Calculated properties

Compound	Symmetry	Case	Functional	Remark	Result
tungsten disilicide	I4/mmm	Li diffusion via vacancies, occupying the Si lattice site, associated with a missing Si atom	r²SCAN	-	QTAIM (Bader) net atomic charge of Li at the saddle point 0.82 e; m_Li at the TS 0.0 μ_B; relaxation volume at the saddle point 0.7 Å³; shortest Li-Si interatomic distance at the saddle point 2.42 Å; shortest Li-W interatomic distance at the saddle point 2.64 Å
cadmium	P63/mmc	γ-line for a rigid shift of 1/3[2-1-10] on the (0001) plane	RPBE on r2SCAN geometries	not checked against measurements; the true top may lie between two points	γ_us (normal and lateral relaxation) 24.6 mJ/m²
ordered Hf0.5Zr0.5O2	P-1	Cu_Zr center, chemically ordered alloy	r²SCAN	-	Q_Bader(Cu), q = +3 1.33 e; Q_Bader(Cu), q = +2 1.37 e; Q_Bader(Cu), q = +1 1.33 e; Q_Bader(Cu), q = -2 1.21 e; Q_Bader(Cu), q = -3 0.77 e
copper	Fm-3m	under uniaxial tension along [111], all other stress components relaxed	RPBE	past the first instability in r2SCAN	true tensile stress at 12.5% strain 15.6 GPa; true tensile stress at 15% strain 17.0 GPa; true tensile stress at 17.5% strain 18.0 GPa; true tensile stress at 20% strain 18.5 GPa; true tensile stress at 22.5% strain 18.7 GPa; true tensile stress at 25% strain 18.6 GPa
alpha-quartz silica	P3221	Pd_Si center, most stable configuration of each charge state	r²SCAN	the supercell may bias an open shell's anisotropy; not checked against measurements	lowest of the three principal elastic dipole components, charge -1, Fermi level pinned to the VBM (positive = lattice dilation) 1.5 eV; elastic dipole tensor, middle principal component, q = -1, E_F at VBM, positive if the defect expands the lattice 2.1 eV; elastic dipole tensor, max. principal value (q = -1, E_F at VBM, > 0 for expansion) 7.3 eV
EtOH adsorbed on Ru(0001), with a full layer of H in fcc hollows	-	molecular adsorbate, areal density 0.99 nm⁻²	r2SCAN+rVV10	not checked against measurements	adsorption energy E_ads (negative = exothermic) -0.39 eV
isolated Ag adatom on Ta(110)	-	-	r2SCAN+rVV10	this method missed its lab check on metal adatoms	adsorption energy relative to the free atom (negative = bound) -3.476 eV
GaN (wurtzite), Zn content 16.7% and Si content 16.7% of cation sites	-	(0001) film, +2% biaxial strain, one Ga32Zn8Si8N48 SQS, single-domain	r²SCAN	not checked against measurements	elastic tensor component C11 315 GPa; elastic tensor component C12 100 GPa; elastic tensor component C13 90 GPa; elastic tensor component C33 351 GPa; elastic tensor component C44 98 GPa
bixbyite indium oxide	Ia-3	Cu_In center, 1 × 10²⁰ cm⁻³ defects in the +2 charge state on S6 indium sites, excluding phonon scattering by free carriers	HSE06 (partly with r2SCAN force constants) + T-matrix and Boltzmann transport	the same calculation in r2SCAN missed its lab check on dopants that give free carriers; the defect's scattering is probably a little low	average rate of phonon scattering by defects at 0.5 THz from bond-stiffness changes alone 0.041 ns⁻¹; average rate of phonon scattering by defects at 1 THz from bond-stiffness changes alone 0.53 ns⁻¹; average rate of phonon scattering by defects at 1.5 THz from bond-stiffness changes alone 2.2 ns⁻¹; average rate of phonon scattering by defects at 2 THz from bond-stiffness changes alone 5.9 ns⁻¹; average rate of phonon scattering by defects at 3 THz from bond-stiffness changes alone 34 ns⁻¹; average rate of phonon scattering by defects at 4 THz from bond-stiffness changes alone 65 ns⁻¹
dititanium nitride	P42/mnm	Ag_Ti center	r²SCAN	-	magnetic moment on the Ag atom 0.0 μ_B; defect relaxation volume 4.2 Å³; nearest Ag–N separation 2.21 Å; nearest Ag–Ti separation 2.86 Å
zirconium-doped R3m InGaZnO4 with a dopant concentration of 1.4×10²¹ cm⁻³ (11.1% of the indium sites)	-	layered Ga/Zn ordering, periodically repeated neutral impurities, r2SCAN lattice of the pure host crystal, spin-orbit coupling not included	TASK on r2SCAN geometries	the same calculation in HSE06 missed its lab check	m*_opt ∥ c (undoped host, rigid bands, same n) 0.557 m0; rigid-band optical mass m*_opt perpendicular to c of the undoped crystal at matched electron density 0.444 m0
amorphous InGaZnO4 with 6.9 OH per nm²	-	Ga atom (bonded to 3 Cl, and to O of the surface) of intact adsorbed GaCl3, coverage 0.86 per nm²	PBEsol ΔSCF on r2SCAN+rVV10 geometries	its lab check passed, but had no case like this; one small patch, and a learned potential made the glass; the surface is metastable, as it has a lower form; its calibration, in a metal, may not carry over; at best metastable, as a reacted form is lower	Ga 2p3/2 binding energy (referenced to the vacuum level of the adsorbate-free surface, calibrated to one measured line) 1123.39 eV
Cl-decorated Σ9 (221)[1-10] symmetric tilt grain boundary in bcc Mo	-	on Mo sites, solute coverage 3.36 atoms/nm²	r2SCAN + Landauer transport	this method missed its lab check on pure metals' clean boundaries; may not be converged	ΔRA relative to the clean boundary 0.478 fΩ m²; RA 1.37 fΩ m²; mean electron reflectivity 62.1 %; areal Landauer conductance 0.4531 ×10¹⁵ S/m²
aqueous conversion of [Hf(C4H3O6)(OH)2(H2O)]⁻ (distorted octahedral, singlet, ligand bound by 1 alcohol O and 2 carboxyl O, protonated at alcohol O) to [Hf(C4H3O6)(OH)2(H2O)2]⁻ (pentagonal bipyramidal, singlet, ligand bound by 1 alcohol O and 2 carboxyl O, protonated at alcohol O)	-	balanced by liquid water; ligand, in any protonation state: L-tartrate	r2SCAN-D4/SMD//B3LYP-D4 with no outer waters	not checked against measurements	Gibbs energy change under standard-state conditions at 25 °C 8.6 kJ mol⁻¹
pair of neutral K and Hf atoms in vacuum	-	head-on approach along the lowest potential curve found, at the stated c.m. energy	scalar-relativistic CCSD(T)	not checked against measurements	r_min at 300 eV 0.836 Å; r_min at 1000 eV 0.599 Å
hydroxylated (-111) surface of monoclinic ZrO2, with 4.5 bridging OH groups per nm²	-	reaction C4H9S* + H2O → BuSH + OH* at a full inhibitor layer of butanethiol (bound by BuSH + OH* → C4H9S* + H2O; 3.0 per nm²), surface cell area 1.33 nm², p = 10 Pa	transition-state theory on r2SCAN+rVV10	this method missed its lab check on layers' densities and losses	Arrhenius activation energy for reaction from the adsorbed state (250 °C) 0.46 eV; log10 of the pre-exponential factor for the reaction from the adsorbed state in s⁻¹ at 250 °C 12.3; log10 of the rate constant from the adsorbed state in s⁻¹ at 250 °C 7.9; base-10 logarithm of the reverse rate coefficient in s⁻¹ at 250 °C 11.2; −k_B d ln k_des/d(1/T) of the gaseous product at 250 °C 0.92 eV; log10(ν_des / s⁻¹) of the gaseous product at 250 °C 17.7
Br adsorbed on clean Pt(111), coverage 11.2 nm⁻²	-	surface unit cell of 0.80 nm²	rev-vdW-DF2//r2SCAN+rVV10	a rebuilt layer, which a real surface needn't reach; r2SCAN+rVV10 missed its lab check on level shifts; r2SCAN+rVV10's magnetism here may be an artefact	Φ 6.45 eV; shift in work function (ΔΦ) caused by the surface modification 0.52 eV
the gas-phase reaction Ni(vtms)(CO)3 → Ni(CO)3 + SiMe3(vinyl)	-	vtms: vinyltrimethylsilane	PBE0-D3(BJ)	-	shortest Ni-C bond length to the leaving ligand in the reactant 2.129 Å; longest Ni-C bond length to the leaving ligand in the reactant 2.147 Å; total Wiberg-Mayer bond order to the leaving ligand 0.48; total Bader charge of the departing ligand in the reactant complex -0.01 e; electronic dissociation energy to unrelaxed fragments 144 kJ mol⁻¹
free-standing HfO2 slab (parent phase: tetragonal P42/nmc, orientation: (101), cation layers: 6)	-	indexed on a 3.6 × 3.6 × 5.2 Å cell, 1×2 cell, bare, doped with 1 Si for Hf per 89 Å² cell, dopants in the middle layers	LDA on r2SCAN+rVV10 geometries	not checked against measurements	ΔE_sol (reactant α-cristobalite, product m-HfO2) 0.848 eV per Si; absolute difference in vacuum-level step between the doped and undoped films 0.00 eV
2H-tungsten diselenide	-	Mg_i center	HSE	a lower state may be missing; a less sure level; may be too deep; this method missed its lab check	E(0/+) - E_VBM 1.31 eV; E_CBM - E(0/+) 0.21 eV
conversion of adsorbed Al(C2H5)2 and adsorbed IrF6 into adsorbed Al(C2H5)2F and adsorbed IrF5 on Al/Ir-terminated IrAl(110)	-	-	harmonic transition-state theory on r2SCAN+rVV10//rev-vdW-DF2	the same calculation in rev-vdW-DF2 missed its lab check on barriers; the surface itself rearranges	log10 of the site-normalized forward rate constant in s⁻¹ at unit coverages, 200 °C 11.3; log10 of the site-normalized forward rate constant in s⁻¹ at unit coverages, 300 °C 11.9; log10 of the site-normalized forward rate constant in s⁻¹ at unit coverages, 400 °C 12.2
amorphous In-Ga-O with In:Ga = 2:1	-	H atom (neighbours In at 1.85 Å (which has 5 O); nearest O at 2.54 and 2.59 Å) at interstitial H (charge -1; as H on metal; nearest metals In at 1.9 Å, Ga at 2.4 Å, In at 2.6 Å, Ga at 2.9 Å and In at 3.0 Å)	r²SCAN	such values missed their lab check, which had only other elements; a learned potential made the glass; usually not the lowest form at this charge	C_Q(²H) 0.043 MHz; asymmetry parameter η of the electric field gradient tensor 0.15
gas-phase dissociative ionization e⁻ + IrCp(CNMe) → Ir(CNMe) + Cp⁺ + 2 e⁻	-	CNMe: methyl isocyanide	B2GP-PLYP-D3(BJ)//ωB97X-D3(BJ)	not checked against measurements; a ground state's spin is unsure	thermochemical onset at 0 K 11.40 eV
short-circuited W(110)/Hf0.5Zr0.5O2(001)/W(110) capacitor with a polar Pca2_1 film	-	8 cation planes thick, ordered alloy, bcc W strained to fit the film, single domain, polarization counted from cubic fluorite, with Si in place of all the outermost cations at its top interface, polarized away from the top interface, planes counted from the interface that the polarization points away from	r2SCAN+rVV10	not checked against measurements; an interface reacted	average Bader charge of the cations in cation plane 7 2.66 e; average Bader charge of the cations in cation plane 8 2.29 e
GaN(0001) surface with three Cl atoms per four surface Ga atoms	-	-	HSE06 ΔSCF on r2SCAN+rVV10 geometries	its lab check passed, but had no case like this; the slab has an unscreened polarization field	binding energy E_b of the 1s level of interior nitrogen approximately 6 Å deep (with respect to the vacuum level, aligned to one measured peak) 403.64 eV
free-standing TiO2 in the rutile structure (P42/mnm, (001) slab, thickness = 10 cation layers)	-	2×2 surface unit cell, area 84 Å², NH3 adsorbed on both sides, 2 on each	r2SCAN+rVV10	not checked against measurements	cation interlayer distance d_1,2, counted from the surface and averaged over the two sides of the slab 1.003 Å; cation interlayer distance d_2,3, counted from the surface and averaged over the two sides of the slab 1.877 Å; cation interlayer distance d_3,4, counted from the surface and averaged over the two sides of the slab 1.192 Å; cation interlayer distance d_4,5, counted from the surface and averaged over the two sides of the slab 1.747 Å; cation interlayer distance d_5,6, counted from the surface and averaged over the two sides of the slab 1.237 Å
gas-phase dissociative ionization e⁻ + SeMeBr → SeBr + CH3⁺ + 2 e⁻	-	-	ωB97M-V//ωB97X-D3(BJ)	not checked against measurements	thermochemical onset at 0 K 12.28 eV
gas-phase dissociation InMe(nBu) → In(nBu) + CH3	-	-	r2SCAN-D4//ωB97X-D3(BJ)	not checked against measurements	bond cleavage energy at 0 K 1.14 eV
Br transfer from adsorbed MoOBr4 to the Mo/Si-terminated tetragonal MoSi2(110) surface to give MoOBr3* and Br*	-	-	optB88-vdW//rev-vdW-DF2	the same calculation in rev-vdW-DF2 missed its lab check; the barrier may be too low, as DFT didn't follow the whole path	activation energy (E_a) relative to the adsorbed reactant state 0.36 eV; transition-state energy relative to the gas-phase reactant -5.16 eV
4H-SiC	P63mc	Mg on Si's site next to a vacancy of C, on the hexagonal site of C and the quasi-cubic site of Si, net spin 0 μB at charge 0 and 1 μB at charge -1	DD-r2SCAN + one-dimensional multiphonon theory with HSE06 coupling	from an extrapolated curve; such values missed their lab check badly, and real capture can be far faster	electron capture cross-section σ_n at 300 K via direct multiphonon emission, defect charge q = 0 before capture 1e-16 cm²
thermal ALD of TiSi2 on silicon-terminated TiSi2(111) (C54 structure) with Ti(CH3CH(CH3)O)4 as the titanium precursor followed by Si2H6 as the co-reactant	-	doses: 10 Pa for 2 s then 100 Pa for 10 s, with 5 s purges	a mean-field microkinetic model on r2SCAN+rVV10//rev-vdW-DF2 (worse than guessing on published processes)	this model missed its lab check; the model has no sink for the precursor's carbon, so any that stays limits growth; saturation is unsure, as dense layers rebuild the surface; no growth of TiSi2, with solid SiC favoured; that may be false, as this functional puts deposition too far uphill	net growth per cycle (GPC) of Si at 200 °C 0.00 atoms/nm²; net growth per cycle (GPC) of Ti at 200 °C 0.00 atoms/nm²; net growth per cycle (GPC) of Si at 300 °C 0.00 atoms/nm²; net growth per cycle (GPC) of Ti at 300 °C 0.00 atoms/nm²; net growth per cycle (GPC) of Si at 400 °C 0.00 atoms/nm²; net growth per cycle (GPC) of Ti at 400 °C 0.00 atoms/nm²
rutile phase of TiO2	-	(110) film strained 50% of the way to the lattice of RhO2, space group Cmm2, the ideal rutile cell's axes a ≤ b	GGA-PBEsol	not checked against measurements; functionals disagree on how polar it is; the cell is polar, so this may be a frozen ferroelectric's response; undoped rutile TiO2 comes out much too soft	ionic polarisation using formal charges 19.8 μC cm⁻²